DFT results

| formula | space group | system | functional | remark | result |
|---|---|---|---|---|---|
| cuprite red copper oxide | #224 | P_i diffusion, +1 charge state | r2SCAN | At the highest saddle the closed shell isn't the lowest electronic state | migration barrier (in all three dimensions) 1.48 eV |
| bixbyite yttrium sesquioxide | #206 | vacancy-assisted diffusion of substitutional S on O sites, +2 charge state | r2SCAN | - | migration barrier (in all three dimensions) 2.77 eV |
| Al2O3 | - | Co migration by the interstitial mechanism, corundum, charge +1, unpaired electrons: 2 | r2SCAN | this method missed its lab check | migration barrier (within the (0 0 1) plane) 3.02 eV |
| bixbyite scandium sesquioxide | #206 | Zr_i diffusion, +4 charge state | HSE06 | - | migration barrier (in all three dimensions) 2.71 eV |
| GaN | - | Al migration by the interstitial mechanism, wurtzite, charge +1 | RPA+ on r2SCAN's orbitals | this method missed its lab check | migration barrier (within the (0 0 1) plane) 1.44 eV |
| BAs | - | V migration by the interstitial mechanism, zinc-blende, charge +1, unpaired electrons: 2 | r2SCAN | this method missed its lab check | migration barrier (in all three dimensions) 2.56 eV |
| ordered zinc blende Si0.5Ge0.5 | #216 | P_i diffusion, +1 charge state | r2SCAN | - | migration barrier (in all three dimensions) 0.45 eV |
| platinum | - | N_i diffusion | r2SCAN | - | migration barrier (in all three dimensions) 1.81 eV |
| gallium monoarsenide | - | vacancy-assisted diffusion of substitutional Ge on Ga sites, -2 charge state | HSE06 | - | migration barrier (in all three dimensions) 2.37 eV; top of the highest hop in which the guest moves 2.37 eV |
| tetragonal strontium titanium trioxide | - | N_i diffusion, +3 charge state | HSE06 | this method missed its lab check | migration barrier (within the (0 0 1) plane) 0.53 eV |
| magnesium monoxide | - | H_i diffusion, +1 charge state | HSE06 | this method missed its lab check | migration barrier (in all three dimensions) 0.36 eV |
| orthorhombic CaZrO3 | Pnma | Ca migration by the vacancy mechanism, charge: 2, path: the easiest | r2SCAN on a learned potential's paths | - | migration barrier 2.82 eV |
| zinc blende ZnS | - | Sn_i diffusion, +2 charge state | HSE06 | In r2SCAN a form with the displaced host atom further from the guest, or the host further rearranged, lies up to 0.2 eV below the lowest compact form; this method missed its lab check | migration barrier (in all three dimensions) 0.38 eV |
| tetragonal dinickel boride | #140 | V_Ni migration, path: the easiest | r2SCAN on a learned potential's paths | - | migration barrier 1.26 eV |
| β-gallium sesquioxide | #12 | vacancy-assisted diffusion of substitutional C on O sites, neutral | HSE06 | - | migration barrier (along [0 1 0]) 2.70 eV; top of the highest hop in which the guest moves 2.19 eV |
| monoclinic Ca5(BO3)3F | #8 | V_Ca migration, ion charge: 2, path: the easiest | r2SCAN on a learned potential's paths | - | migration barrier 0.82 eV |